Within r2SCAN, Mn7Ge [Imm2] is found to have a ΔH_f of -0.02 eV/atom.

Mg3O2(SeO3) [P-1] was studied in r2SCAN+rVV10, where its V/N equals 11.1 Å3/atom.